Simulation summary

According to DD-r2SCAN, a F substitutional on O next to an O monovacancy in monoclinic HfO2 (at O sites with 4 Hf neighbors (average 2.20 Å) and 3 Hf neighbors (average 2.08 Å), spin moment 0 μB in the -1 charge state and 1 μB in the -2 charge state) has a (−/2−) charge transition level above the VBM of 6.09 eV and a (−/2−) charge transition level below the CBM of 0.49 eV.

According to r2SCAN with HSE06 band edges + a hydrogenic model with r2SCAN's band mass, a Br substitutional on C in beta-SiC has a (+/0) charge transition level above the VBM of 2.19 eV and a (+/0) charge transition level below the CBM of 0.04 eV.